{"formula": "AuAg6", "sg": "R-3m, rhombohedral", "xc": "GGA-PBEsol", "density of states within about 0.2 eV of the Fermi level [states/eV per atom]": 0.275}
{"formula": "RuCoAg2Al6", "sg": "P3m1, trigonal", "case": "biaxial ε_∥ = -3.6%, (10-10) plane", "xc": "OFR2", "density of states within about 0.2 eV of the Fermi level [states/eV per atom]": 0.355}
{"formula": "Ag3Au3O4", "sg": "R-3m, rhombohedral", "case": "uniaxial strain ∥ [0001]: +1.2%", "xc": "TASK", "density of states within about 0.2 eV of the Fermi level [states/eV per atom]": 0.702}
{"formula": "Nb2Si2CGe3", "sg": "Cmm2, orthorhombic", "xc": "GGA-PBEsol", "density of states within about 0.2 eV of the Fermi level [states/eV per atom]": 0.614}
{"formula": "La2GaAl2Sb", "sg": "P-6m2, hexagonal", "xc": "GGA-PBEsol", "density of states within about 0.2 eV of the Fermi level [states/eV per atom]": 0.249}
{"formula": "TaW7", "sg": "C2/m", "case": "-0.8% uniaxial strain along [100]", "xc": "HSE", "density of states within about 0.2 eV of the Fermi level [states/eV per atom]": 0.267, "energy relative to the unstrained cell [meV/atom]": 1.095, "uniaxial stress, positive in tension [GPa]": -3.057}
{"formula": "monteponite (cadmium monoxide)", "case": "(001) biaxial strain, ε_∥ = +2%, ε_⊥ = 0", "xc": "revTPSS", "density of states within about 0.2 eV of the Fermi level [states/eV per atom]": 0.243, "mean Fermi velocity [10⁵ m/s]": 2.186, "energy relative to the unstrained cell [meV/atom]": 9.358, "mean in-plane stress, positive in tension [GPa]": 5.644}
{"formula": "B19 TiPd", "sg": "Pmma", "xc": "MN15-L", "density of states within about 0.2 eV of the Fermi level [states/eV per atom]": 1.080, "mean Fermi velocity [10⁵ m/s]": 3.280}